Simulation summary

| Compound | Space group | System | Theory | Remark | Result | experimental value |
|---|---|---|---|---|---|---|
| La-doped wurtzite Al0.75Sc0.25N with La on 16.7% of cation sites | - | (0001) growth plane, +3% biaxial strain, disorder represented by a single quasi-random Al28Sc12La8N48 supercell | DFT (PBEsol) | the same calculation in r2SCAN+rVV10 missed its lab check | ion-clamped dielectric constant perpendicular to c 6.28; ε∞ (E ∥ c) 6.51 | - |
| (0001) surface of β-Si3N4 with 6.0 OH and 6.0 NH groups per square nanometre | - | bis(ethylcyclopentadienyl)ruthenium adsorbed on a full inhibitor layer of (dimethylamino)trimethylsilane (bound by SiMe3(NMe2) + H* → SiC3H9* + C2H7N; 2.0 per nm²), 1.50 nm² periodic slab model | transition-state theory on ωB97M-V//r2SCAN+rVV10 | not checked against measurements; the slab has a lower form; with estimated vibrations | log10 k_des (k_des in s⁻¹) for desorption of the intact molecule at 150 °C 10.8; log10 k_des (k_des in s⁻¹) for desorption of the intact molecule at 250 °C 12.2 | - |
| first-order saddle point along the gas-phase oxidative-addition pathway from RuCl4 + H2 to RuH2Cl4 | - | singlet pathway | ωB97X-D3(BJ) | spin-contaminated | length of the breaking H–H bond 0.91 Å; Mayer bond order of the breaking H-H bond 0.48; Ru-H distance (shorter forming bond) 1.65 Å; Ru-H Mayer bond order (shorter forming bond) 0.49; Ru-H distance (longer forming bond) 1.66 Å; Ru-H Mayer bond order (longer forming bond) 0.41 | - |
| (2 2 3)-oriented Pb surface | Fm-3m | unreconstructed (111) vicinal | LDA on rescaled PBEsol geometries | not checked against measurements | γ_surf 0.48 J/m^2 | Pb (fcc, Fm-3m): mean surface energy 0.61 J/m² (value for 0 K) |